DFT results

LuCrOS₂ (C2/m) was studied in r2SCAN, where its calculated E_g^dir equals 1.18 eV. the strontium calcium lead bromide SrCa₂PbBr₈ (P2/m) was studied in HSE06, where its calculated E_g^dir equals 4.70 eV, its calculated band gap with SOC equals 3.84 eV and its calculated direct gap E_g,dir with spin-orbit coupling included equals 3.91 eV. Within r2SCAN, K2U3O8(SeO3)2 (P-1) is found to have a calculated E_g^dir of 2.21 eV and a calculated band gap with SOC of 1.82 eV. BaP₄Te₂ (Pnma) was studied in HSE06, where its calculated E_g^dir equals 1.85 eV, its calculated band gap with SOC equals 1.65 eV and its calculated direct gap E_g,dir with spin-orbit coupling included equals 1.79 eV.